[r2SCAN-D4/SMD//B3LYP-D4 with no outer waters] aqueous conversion of [Sn(HSO4)(SO4)(OH)(H2O)3] (octahedral, singlet, ligand bound by 2 sulfuryl O, protonated at sulfuryl O) to [Sn(HSO4)2(OH)2(H2O)2] (octahedral, singlet, ligand bound by 2 sulfuryl O, protonated at sulfuryl O ×2), balanced by liquid water; ligand, in any protonation state: sulfate (remark: not checked against measurements): standard Gibbs energy change at 25 °C = 6.3 kJ/mol
[LC-ωPBE-D3(BJ)/SMD//B3LYP-D4 with no outer waters] aqueous conversion of [Cd(C2H3N3)2(H2O)4]²⁺ (octahedral, singlet, ligand bound by 2 ring N, protonated at ring N ×2) to [Cd(C2H3N3)2(H2O)3]²⁺ (trigonal bipyramidal, singlet, ligand bound by 2 ring N, protonated at ring N ×2), balanced by liquid water; ligand, in any protonation state: 1,2,4-triazole (remark: not checked against measurements): standard Gibbs energy change at 25 °C = 7.9 kJ/mol
[PBE0-D3(BJ)/SMD//B3LYP-D4 with no outer waters] aqueous conversion of [RuO(C3H2O4)(H2O)3] (octahedral, triplet, ligand bound by 2 carboxyl O) to [Ru(C3H2O4)(OH)2(H2O)] (trigonal bipyramidal, singlet, ligand bound by 2 carboxyl O), balanced by liquid water; ligand, in any protonation state: malonate (remark: not checked against measurements): standard Gibbs energy change at 25 °C = 18.2 kJ/mol
[ωB97M-V/SMD//B3LYP-D4 with no outer waters] aqueous conversion of [Zr(C3H2O4)2(OH)(H2O)2]⁻ (pentagonal bipyramidal, singlet, ligand bound by 4 carboxyl O) to [Zr(C3H2O4)(C3H3O4)(OH)2]⁻ (octahedral, singlet, ligand bound by 4 carboxyl O, protonated at carboxyl O), balanced by liquid water; ligand, in any protonation state: malonate (remark: not checked against measurements): standard Gibbs energy change at 25 °C = 18.4 kJ/mol
[PBE0-D3(BJ)/SMD//B3LYP-D4 with no outer waters] aqueous conversion of [Y(C3H3O4)(H2O)7]²⁺ (square antiprismatic, singlet, ligand bound by 1 carboxyl O, protonated at carboxyl O) to [Y(C3H3O4)(H2O)6]²⁺ (capped octahedral, singlet, ligand bound by 1 carboxyl O, protonated at carboxyl O), balanced by liquid water; ligand, in any protonation state: malonate (remark: not checked against measurements): standard Gibbs energy change at 25 °C = 4.8 kJ/mol
[PBE0-D3(BJ)/SMD//B3LYP-D4 with no outer waters] aqueous conversion of [VO(C3H2O4)(H2O)3] (distorted octahedral, doublet, ligand bound by 2 carboxyl O) to [VO(C3H2O4)(H2O)2] (square pyramidal, doublet, ligand bound by 2 carboxyl O), balanced by liquid water; ligand, in any protonation state: malonate (remark: not checked against measurements): standard Gibbs energy change at 25 °C = -2.5 kJ/mol
[ωB97M-V/SMD//B3LYP-D4 with no outer waters] aqueous conversion of [Cu(NO3)(OH)(H2O)4] (octahedral, doublet, ligand bound by 1 O) to [Cu(NO3)(OH)(H2O)2] (square planar, doublet, ligand bound by 1 O), balanced by liquid water; ligand, in any protonation state: nitrate (remark: not checked against measurements): standard Gibbs energy change at 25 °C = -5.9 kJ/mol
[ωB97M-V/SMD//B3LYP-D4 with no outer waters] aqueous conversion of [VO(SO4)(H2O)4] (distorted octahedral, doublet, ligand bound by 1 sulfuryl O) to [VO(SO4)(H2O)2] (square pyramidal, doublet, ligand bound by 2 sulfuryl O), balanced by liquid water; ligand, in any protonation state: sulfate (remark: not checked against measurements): standard Gibbs energy change at 25 °C = 2.7 kJ/mol
[ωB97M-V/SMD//B3LYP-D4 with no outer waters] the aqueous conversion of [Cu(C6H12NO4)(H2O)2]⁺ (distorted octahedral, doublet, ligand bound by 2 alcohol OH, 1 amine N and 1 carboxyl O, protonated at coordinated alcohol O ×2) to [Cu(C6H12NO4)(H2O)]⁺ (square pyramidal, doublet, ligand bound by 2 alcohol OH, 1 amine N and 1 carboxyl O, protonated at coordinated alcohol O ×2), balanced by liquid water; ligand, in any protonation state: bicinate (remark: not checked against measurements): standard Gibbs energy change at 25 °C = 3.1 kJ/mol
[ωB97M-V/SMD//B3LYP-D4 with 12 explicit outer waters and a learned potential's vibrations] the aqueous conversion of [Bi(CH3N5)(OH)2(H2O)3]⁺ (octahedral, singlet, ligand bound by 1 ring N, protonated at ring N) to [Bi(CH3N5)(OH)2(H2O)2]⁺ (square pyramidal, singlet, ligand bound by 1 ring N, protonated at ring N), balanced by liquid water; ligand, in any protonation state: 5-aminotetrazolate (remark: not checked against measurements; unsure by about 10 kJ/mol): standard Gibbs energy change at 25 °C = 8.0 kJ/mol
[ωB97M-V/SMD//B3LYP-D4 with no outer waters] aqueous conversion of [La(HSO4)(H2O)7]²⁺ (square antiprismatic, singlet, ligand bound by 1 sulfuryl O, protonated at sulfuryl O) to [La(HSO4)(H2O)8]²⁺ (tricapped trigonal prismatic, singlet, ligand bound by 1 sulfuryl O, protonated at sulfuryl O), balanced by liquid water; ligand, in any protonation state: sulfate (remark: not checked against measurements): standard Gibbs energy change at 25 °C = 1.9 kJ/mol
[r2SCAN-D4/SMD//B3LYP-D4 with no outer waters] the aqueous conversion of [Ce(C6H4O2)2(OH)(H2O)]²⁻ (roughly trigonal prismatic, doublet, ligand bound by 4 phenolic O) to [Ce(C6H4O2)2(OH)(H2O)2]²⁻ (octahedral, doublet, ligand bound by 3 phenolic O), balanced by liquid water; ligand, in any protonation state: catecholate (remark: not checked against measurements; Ce's f orbital was held fixed, which can move it by several kJ/mol): standard Gibbs energy change at 25 °C = 11.7 kJ/mol